## ScSbO4 (P21/c), (001) surface, 13.2 Å film
LDA results
remark: doubtful: it includes the strain energy of another functional's geometry
E<sub>surf</sub>: 1.66 J/m2

## In2VO5 (Cmcm), (001) surface, 15.4 Å film
MACE-MPA-0 (machine-learned potential) results
E<sub>surf</sub>: 0.85 J/m2

## Pd5Cu2Sb (I4/mmm), (100) surface, 8.1 Å film
r²SCAN+SOC results
remark: doubtful: it includes the strain energy of another functional's geometry
E<sub>surf</sub>: 1.47 J/m2

## LuPb2 (I4/mmm), (100) surface, 9.6 Å film
PET-OMAD-S (machine-learned potential) results
E<sub>surf</sub>: 0.74 J/m2

## KGaPo2 (I4/mcm), (101) surface, 5.5 Å film
HISS results
remark: doubtful: it includes the strain energy of another functional's geometry
E<sub>surf</sub>: 0.13 J/m2

## YPtGa<sub>4</sub>(110) surface (Cmcm), 8.1 Å film
r²SCAN+SOC results
remark: doubtful: it includes the strain energy of another functional's geometry
E<sub>surf</sub>: 1.24 J/m2

## Hf<sub>5</sub>AlPb<sub>2</sub>(101) surface (I4/mcm), 7.4 Å film
r2SCAN results
E<sub>surf</sub>: 1.64 J/m2

## BaCu<sub>2</sub>Al(010) surface (Pmmn), 10.4 Å film
PBEsol results
E<sub>surf</sub>: 0.99 J/m2

## La<sub>3</sub>PdSn<sub>3</sub>Ge<sub>2</sub>(10-10) surface (P-62m), 19.8 Å film
HSE06 results
remark: doubtful: it includes the strain energy of another functional's geometry
E<sub>surf</sub>: 0.61 J/m2

## NaGeP(11-20) surface (P6<sub>3</sub>mc), 3.6 Å film
LDA results
remark: doubtful: it includes the strain energy of another functional's geometry
E<sub>surf</sub>: 0.63 J/m2

## Pd<sub>2</sub>Au<sub>2</sub>Ag<sub>3</sub>(110) surface (C2/m), 7.3 Å film
r2SCAN results
E<sub>surf</sub>: 1.39 J/m2

## MnAgZn(110) surface (P4/nmm), 7.9 Å film
r2SCAN results
E<sub>surf</sub>: 1.64 J/m2

## In2PSb (Amm2), (110) surface, 9.1 Å film
MACE-MPA-0 (machine-learned potential) results
remark: doubtful
E<sub>surf</sub>: 0.21 J/m2

## NiCu<sub>2</sub>Si(100) surface (I-4m2), 3.6 Å film
PBEsol results
E<sub>surf</sub>: 1.70 J/m2

## Ni2SnAs (Pmmn), (001) surface, 19.5 Å film
MACE-MPA-0 (machine-learned potential) results
E<sub>surf</sub>: 0.86 J/m2

## Ru<sub>5</sub>Pt<sub>2</sub>(010) surface (Immm), 5.7 Å film
r2SCAN results
E<sub>surf</sub>: 2.90 J/m2